Computed values

monoclinic CaCrCl<sub>5</sub> (space group C2/c), ferromagnetic (001) sheets with alternating magnetization / DFT-PBE / net spin moment 0.0 μ_B/atom
CeCo2GeSi (space group I4mm, #107) / DFT-PBE / net spin moment 0.1 μ_B/atom
trigonal NaMn<sub>7</sub>O<sub>7</sub>F (space group P3m1) / DFT-PBEsol (remark: not the ground state) / net spin moment 2.2 μ_B/atom
cubic VGe<sub>3</sub> (space group Pm-3n), under uniaxial strain of -0.75% in the [111] direction / DFT-PBE / net spin moment 0.4 μ_B/atom
rock-salt chromium nitride (space group Fm-3m) / DFT-PBE (remark: not the ground state) / net spin moment 1.0 μ_B/atom
Mg3NiSi4O12 (space group C2) / DFT (r2SCAN) / net spin moment 0.1 μ_B/atom
orthorhombic Bi<sub>2</sub>MnAlO<sub>6</sub> (space group Amm2) / DFT-PBEsol / net spin moment 0.4 μ_B/atom
cubic lead iron tantalate (space group Fm-3m), under uniaxial strain of +2% in the [111] direction / DFT (r2SCAN) (remark: not the ground state) / net spin moment 0.5 μ_B/atom
rhombohedral CdCoO<sub>2</sub> (space group R-3m), -1.2% (11-20) biaxial strain / DFT-PBEsol / net spin moment 0.8 μ_B/atom
monoclinic MnPtNi<sub>2</sub> (space group C2/m) / DFT-PBE / net spin moment 1.3 μ_B/atom
ReS2Se2V (space group P-6m2, #187) / r2SCAN+rVV10 / net spin moment 0.2 μ_B/atom
orthorhombic TiTaO<sub>4</sub> (space group Cmmm) / DFT (LDA) / net spin moment 0.0 μ_B/atom
orthorhombic CrMnO<sub>4</sub> (space group Cmmm) / revPBE / net spin moment 0.2 μ_B/atom; vs measured: Mn0.5Cr0.5O2 (alloy, orthorhombically distorted rutile, CaCl2 type, Pnnm): saturation moment per atom = 0.107 μB
orthorhombic HfVO<sub>4</sub> (space group Cmmm), +3% (001) biaxial strain / DFT-PBEsol / net spin moment 0.2 μ_B/atom
Cr3Ag4CuO8 (space group P2) / PBE+U / net spin moment 0.1 μ_B/atom
orthorhombic Hg<sub>2</sub>CrGe<sub>2</sub> (space group Imm2) / DFT-PBE / net spin moment 0.8 μ_B/atom